Simulation summary

formula & symmetry & method & enthalpy of formation [eV/atom] \\
\hline
orthorhombic ZrTaB$_{2}$ & No. 38 & r2SCAN & -0.79 \\
tetragonal BaMg$_{2}$Ge$_{2}$ & No. 139 & r2SCAN+rVV10 & -0.57 \\